CHfNTi (space group No. 156)
functional: DFT-LDA
computed band gap: 0.0 eV